## AsP (R-3m)
r2SCAN+rVV10 results
resistivity times mean free path along worst axis: 111 ×10⁻¹⁶ Ω m²

## Fe2CuAl (I4/mmm)
r2SCAN results
states at the Fermi level: 0.34 per eV per atom

## Pt3Pd2Mn3 (Cmmm)
r2SCAN results
sizes of spin moments (with spin-orbit coupling, Mn): 4.08 μB
net spin moment (with spin-orbit coupling): 4.20 μB per formula unit

## Nb4Ta5Ti (P4/mmm)
r2SCAN results
elastic constant (C11): 250 GPa
elastic constant (C12): 143 GPa
elastic constant (C13): 140 GPa
elastic constant (C33): 249 GPa
elastic constant (C44): 42.7 GPa
elastic constant (C66): 47.5 GPa

## PtPd6Mg5 (Immm)
r2SCAN results
reflectance (450 nm): 57 %
reflectance (550 nm): 61 %
reflectance (633 nm): 64 %
reflectance (650 nm): 64 %

## V4Pd3Te16 (C2/m)
r2SCAN+rVV10 results
net moment: 0.01 μB per atom

## Al3Au4MgY2 (P-4m2)
r2SCAN results
unscreened plasma energy of free electrons: 4.85 eV
least unscreened plasma energy over polarisations: 3.94 eV
lowest plasmon: 11.32 eV
plasmonic quality −ε1/ε2 at 633 nm: 0.79
sunlight absorbed by an opaque piece: 35 %
daylight through a 10 nm film: 37 %

## C20H18F4N2NiO6 (P-1)
HSE06 results
calculated band gap: 4.63 eV

## SnInPd2 (Imma)
r2SCAN results
states at the Fermi level per eV per atom of its element (Pd 4d): 0.13
states at the Fermi level per eV per atom of its element (In 5s): 0.10
states at the Fermi level per eV per atom of its element (In 5p): 0.25
states at the Fermi level per eV per atom of its element (Sn 5s): 0.054
states at the Fermi level per eV per atom of its element (Sn 5p): 0.34

## Al5Mg (P1)
r2SCAN results
width of hyperbolic range: 0.00 eV
mean interband ε2 from 800 to 2500 nm: 95

## Ba4La4Cu4O18B3 (Pmm2)
r2SCAN+U results
magnetisation: 0.007 T
spin polarisation at Fermi level: -26 %

## FrHPo (Amm2)
r2SCAN+rVV10 results
reflectance (450 nm): 34 %
reflectance (550 nm): 39 %
reflectance (633 nm): 41 %
reflectance (650 nm): 41 %

## Ta3CSe3 (R-3)
r2SCAN+rVV10 results
shear modulus: 33.4 GPa
Young's modulus: 85.4 GPa
Poisson ratio: 0.28
density: 10.2 g/cm³
hydrostatic bulk modulus: 54.0 GPa
universal anisotropy index: 4.0

## Na2NbS3 (P-1)
r2SCAN results
mean Bader basin volume (Na): 8.8 Å³
mean Bader basin volume (Nb): 13.1 Å³
mean Bader basin volume (S): 29.3 Å³

## ZrPm3Rb3S8 (R-3m)
HSE06 results
remark: 4f levels left out
calculated least direct gap: 2.72 eV

## La3AlSn3 (C2/m)
r2SCAN results
nearest neighbours (Al–Sn): 2.81 Å
nearest neighbours (Sn–Sn): 3.06 Å
nearest neighbours (La–Sn): 3.30 Å